Calculated properties

With rVV10, we obtain for a neutral S vacancy (site 1 of 3) in NbW3S3Se5 [P3m1] (36-atom cell, from the pure elements) a formation energy of 3.6 eV.
With MACE-MPA-0 (machine-learned potential), we obtain for a neutral niobium vacancy in AlBa₂NbO₆ [No. 123] (40-atom cell, chemical potentials of the pure elements) a formation energy of 12.5 eV.
With SOGGA, we obtain for a neutral antimony vacancy (5-fold site) in Sb₃Ti₂Zn [No. 115] (24-atom cell, chemical potentials of the pure elements) (remark: doubtful: it includes the strain energy of another functional's geometry) a formation energy of 3.1 eV.
With HSE, we obtain for a neutral silicon vacancy (next to 4 Ir) in Ir₃Si₇ [No. 229] (40-atom host supercell, Ir-rich regime) (remark: doubtful: it includes the strain energy of another functional's geometry) a formation energy of 0.8 eV.
With HSE, we obtain for a neutral hafnium-on-indium antisite defect in FeHfInRh [No. 216] (32-atom cell, chemical potentials of the pure elements) (remark: doubtful: it includes the strain energy of another functional's geometry) a formation energy of 0.2 eV.
With HSE, we obtain for a neutral scandium vacancy (site 5 of 5) in HfMgSc₁₄ [No. 123] (32-atom cell, chemical potentials of the pure elements) (remark: doubtful: it includes the strain energy of another functional's geometry) a formation energy of 1.8 eV.
With SevenNet-0 (machine-learned potential), we obtain for a neutral carbon vacancy in B₂C₂Mg [No. 58] (60-atom cell, chemical potentials of the pure elements) a formation energy of 2.7 eV.
With vdW-DF3-opt1, we obtain for a neutral Pb interstitial in Pb6Sn2Se3Te5 [Amm2] (32-atom cell, from the pure elements) (remark: doubtful: it includes the strain energy of another functional's geometry) a formation energy of 1.9 eV.
With PET-MAD-S 1.6 (machine-learned potential), we obtain for a neutral tin vacancy (site 1 of 3) in BiMg₆Sn₅ [No. 12] (24-atom cell, chemical potentials of the pure elements) (remark: doubtful: it relaxed to a cell whose proportions differ from the given one's by over 8%) a formation energy of 0.6 eV.
With HSE, we obtain for a neutral Ge vacancy in Ti3Ta2Ge3 [P63/mcm] (32-atom cell, from the pure elements) (remark: doubtful: it includes the strain energy of another functional's geometry) a formation energy of 3.8 eV.
With GGA-PBEsol, we obtain for a neutral arsenic vacancy in As₂Cr₂Sr [No. 139] (25-atom cell, chemical potentials of the pure elements) (remark: not the ground state; doubtful) a formation energy of 2.8 eV.
Calculations on the neutral barium self-interstitial in Ba₂Ga₄PtZn₃ [No. 115] (30-atom cell, chemical potentials of the pure elements) with r²SCAN (remark: doubtful) yield a formation energy of 3.2 eV.